Calculated properties

Task: estimate the r2SCAN+rVV10 result for SiMe3(NMe2) adsorbed on amorphous HfO2 with 6.7 F per nm² (molecularly adsorbed at 0.84 per nm²) (remark: one small patch, and a learned potential made the glass; the surface is metastable, as it has a lower form).
Answer: shortest bond from adsorbate N to surface Hf 2.53 Å, largest change in Si-N bond length on adsorption 0.090 Å, largest change in C-N bond length on adsorption 0.037 Å and largest change in Si-C bond length on adsorption -0.021 Å